* Eu2MgZnAl6 (space group C222), -1.5% biaxial strain in the (100) plane: HSE06 volume 21.5 Å³/atom
* Ga$_2$SeS, freestanding sheet: HSE06@PBE (remark: doubtful) ionization energy 6.35 eV
* CdLi$_2$SiTe$_4$ (space group I$\bar{4}$2m): PET-OMat-S (machine-learned potential) volume 31.2 Å³/atom
* KSiO$_2$H (space group Cmcm): HSE06 (remark: doubtful: it relaxed to a cell whose proportions differ from the given one's by over 8%) computed band gap 6.17 eV
* K₂CeF₆ (space group P6̄2m): HSE06 computed smallest direct gap 4.465 eV
* HfTi$_3$O$_8$ (hafnium titanium oxide) (space group P422): PBEsol median energy of the optical transitions 5.934 eV
* CaO (space group P63/mmc): r2SCAN hole mass (harmonic mean over directions) 0.858 m_e, median energy of the optical transitions 9.111 eV
* intermetallic CoNi$_5$ (space group Cmmm): PBEsol+DMFT largest lasting moment of a d shell in the paramagnet 1.321 μB, largest instantaneous moment of a d shell 1.764 μB, mass enhancement of the quasiparticles 2.567
* Pd7Co (space group I4/mmm): PBEsol (remark: not the ground state) density of states within about 0.4 eV of the Fermi level 1.617 states/eV per atom, largest spin moment on one atom 2.131 μB, highest zone-centre vibration of the computed cell 252.9 cm⁻¹
* intermetallic NbCu$_3$Al (space group Cmcm), uniaxial strain ε = -1.5% along [001]: HSE06 density of states within about 0.2 eV of the Fermi level 0.364 states/eV per atom
* Y$_2$CoCrO$_6$ (yttrium cobalt chromium oxide) (space group R$\bar{3}$): PBEsol bulk modulus 209 GPa
* Cd$_2$Zn$_4$S$_2$TeSe$_3$ (space group Cm), +2% [001] uniaxial strain, lateral dimensions fixed: r2SCAN hole mass (harmonic mean over directions) 0.297 m_e, energy relative to the unstrained cell 2.640 meV/atom, uniaxial stress, positive in tension 1.900 GPa
* Al$_2$SnSe (aluminum tin selenide) (space group I$\bar{4}$2d): LAK mean electron mass 0.11 m_e
* tetragonal CHN: PBEsol+D3 (remark: doubtful) hole mass (harmonic mean over directions) 3.168 m_e
* Ga$_3$NAs$_2$ (space group P3m1): PET-OMat-S (machine-learned potential) energy of formation -0.11 eV/atom
* CdPb$_2$SnTe$_3$S (space group Pm): PET-MAD-S 1.6 (machine-learned potential) lowest optical phonon at the zone centre (negative if imaginary) 32.94 cm⁻¹
* PuSe (plutonium selenide) (space group Pm$\bar{3}$m): optB86b-vdW (remark: doubtful: the average over energy may be far from the value at the Fermi level itself, and can even change the other way) density of states within about 0.2 eV of the Fermi level 1.694 states/eV per atom, mean Fermi velocity 1.048 10⁵ m/s
* Zn$_4$HgS$_4$Te (space group Cm): r2SCAN volume 22.2 Å³/atom
* Ca2ScSbO6 (space group P4/mmm): PET-OMat-S (machine-learned potential) volume 13.1 Å³/atom
* W$_2$AuSe$_4$ (tungsten gold selenide) (space group Fd$\bar{3}$m): r2SCAN (remark: doubtful: the cells may be in different spin or electronic states, so their differences needn't come from the stated change) lattice constant a 10.67 Å
* Hg$_5$ZnS$_2$Te$_4$ (space group Cm): Stillinger-Weber (force field) volume 29.6 Å³/atom
* Sr$_2$HfZrSb$_4$ (strontium hafnium zirconium antimonide) (space group P2/m): PBEsol energy of formation -0.79 eV/atom
* CaV$_4$O$_{10}$ (calcium vanadium oxide) (space group Pmm2), antiferromagnetic order between adjacent (100) planes: r2SCAN net moment 0.08 μB/atom
* C$_4$H$_4$GaI$_3$N$_2$ (space group P$\bar{1}$), -1.6% (001) biaxial strain: r2SCAN+D3(BJ) (remark: doubtful) hole mass (harmonic mean over directions) 2.319 m_e
* intermetallic MgLuNi$_4$ (space group F$\bar{4}$3m): HSE06 computed band gap 0.00 eV
* Sc$_6$AlGaO$_2$ (scandium aluminum gallium oxide) (space group Fmmm), uniaxial strain ε = -1.5% along [010]: r2SCAN-L density of states within about 0.2 eV of the Fermi level 0.549 states/eV per atom
* C$_4$H$_6$N$_6$O$_3$ (space group C2/c): r2SCAN+D3(BJ) energy of formation -0.11 eV/atom
* NbW (space group Amm2), +1.6% uniaxial strain along [001]: r2SCAN volume 16.9 Å³/atom
* intermetallic Sr$_9$Cd$_4$Bi$_9$ (space group Pbam), +1% (010) biaxial strain: r2SCAN longest distance from Cd to its first shell of neighbours 3.816 Å, strain normal to the (010) plane -0.785 %
* MnCuCo₄Sn₂ (space group P4/mmm, #123), -0.75% (001) biaxial strain: HSE06 (remark: doubtful: the cell isn't fully relaxed) computed band gap 0.00 eV
* Cr$_3$WTi$_2$C$_6$ (chromium tungsten titanium carbide) (space group C2/m), -4.5% [010] uniaxial strain, lateral dimensions fixed: r2SCAN mean distance to the nearest neighbour 2.062 Å, shortest distance from Cr to its first shell of neighbours 2.041 Å, longest distance from Cr to its first shell of neighbours 2.105 Å
* intermetallic BaZnPbGa$_2$ (space group Imm2): PBEsol bulk modulus 48 GPa